Within PBE, Mg1 Mo1 O6 Pb2 (I4/m) (under biaxial strain of -1% in the (001) plane) is found to have a hole mass (harmonic mean over directions) of 0.516 m_e, an energy relative to the unstrained cell of 1.590 meV/atom and a mean in-plane stress, positive in tension of -1.788 GPa.

Within revTPSS, O6 Si2 Sn1 (C2) (under biaxial strain of -2.4% in the (001) plane) is found to have a mean electron effective mass of 0.56 electron masses.

Within PET-OMat-S (machine-learned potential), F6 In1 Tl2 V1 (Fm-3m) is found to have an elastic constant C11 of 61.36 GPa, an elastic constant C12 of 21.55 GPa and an elastic constant C44 of -23.80 GPa.

Ga1 In1 Sc2 Se6 (R3) was studied in MACE-MPA-0 (machine-learned potential), where its bulk modulus equals 57 GPa.

Within HSE06@PBE, Au1 O3 S1 (P21/m) is found to have a calculated band gap of 1.12 eV.

Within PBE+SOC, AgNbO3 (Pm-3m) is found to have a hole mass (harmonic mean over directions) of 1.654 m_e.

Ag1 Au1 Sn1 (I4/mmm) was studied in PBEsol, where its density of states within about 0.2 eV of the Fermi level equals 0.349 states/eV per atom.

Al1 H4 Tl1 (I4/mcm) was studied in PBE, where its lattice constant a equals 4.907 Å, its lattice constant c equals 12.19 Å, its density equals 5.329 g/cm³, its mean distance to the nearest neighbour equals 1.916 Å, its shortest distance from Al to its first shell of neighbours equals 1.724 Å and its longest distance from Al to its first shell of neighbours equals 1.769 Å.

Within r2SCAN, TiSiO4 (titanium orthosilicate) (P2) (+2.25% [010] uniaxial strain) is found to have a volume of 15.7 Å³ per atom.

Within PET-OMat-S (machine-learned potential), rock-salt scandium monosulfide (Fm-3m) (under biaxial strain of +4.5% in the (111) plane) is found to have a lowest optical phonon at the zone centre (negative if imaginary) of 277.5 cm⁻¹.

In5SbSe2Te7 (P3m1) was studied in rVV10, where its formation energy equals -0.25 eV per atom.

Ba1 Fe2 P3 (P-1) was studied in PBE, where its formation energy equals -0.42 eV per atom.